Simulation summary

[rev-vdW-DF2] amorphous SiO2 surface model (OH coverage = 4.1 nm⁻²), band of the C-H stretch of CH bonded to two C and Hf (5 modes per cell) at the reacting site after the step O-H* + O-Hf(C5H5)(NMe2)2* → (O)2Hf(C5H5)(NMe2)* + HNMe2 (earlier: HfCp(NMe2)3 binds at O-H and loses NMe2 as HNMe2), cell covering 1.5 square nanometres (remark: one small patch, and a learned potential made the glass; the product may have lower forms): ⟨d⟩ of the stretching bonds = 1.090 Å